a fit to the RPA's screening (on r²SCAN's bands) gives LiZnAl3P4 [P-43m] a range-separation parameter of 1.22 Å⁻¹. r²SCAN gives Cs₂FeGeTe₄ [C2, No. 5] a maximum local magnetic moment of 3.42 μB, a net magnetization of 0.14 T and a min(E_non-FM) − EFM of 2 meV per magnetic atom. r²SCAN+rVV10 predicts that FeZrI [P3̄m1, No. 164] (without spin polarization) has a ΔEf of -0.4 eV per atom. PBE predicts that HfOSe [P2₁3, No. 198] has a theoretical direct band gap of 3.07 eV. r²SCAN gives MgP₄ [P2₁/c, No. 14] a shear modulus G of 42 GPa and a Young modulus of 103 GPa. r²SCAN+rVV10 gives LiTlTe [Cmcm, No. 63] a magnetic moment of 0.0 μB/atom. r²SCAN+U gives KFeBO₄ [C2, No. 5] a theoretical density of 2.76 g/cm³ and a formation energy with respect to competing phases of 87 meV/atom. r²SCAN predicts that NaCa₄Mg₄In [P4/m, No. 83] has a volume of 30 Å³/atom. r²SCAN0 gives K₃LuBr₆ [R3, No. 146] a theoretical bandgap of 6.8 eV. r²SCAN gives K2MgPuO6 [Fm-3m] a maximum local magnetic moment of 1.03 μB, a net magnetization of 0.00 T, an absolute spin polarisation at the Fermi level of 0.0 % and a min(E_non-FM) − EFM of -91.9 meV per magnetic atom. r²SCAN+U gives RbBiV₂O₆ [P4/mmm, No. 123] a formation energy with respect to competing phases of 58 meV/atom. PBEsol+DMFT at 600 K with U = 9.5 eV, J = 1.08 eV and a fixed double counting predicts that KNi₄Se₄ [Cmmm, No. 65] (u: 9.5, j: 1.08, double counting: fixed, kelvin: 600) has a magnetic-ion share of the DMFT DOS at the gap edge where that share is smaller (0 if gapless or if a wide band sets the gap) of 0.0 %.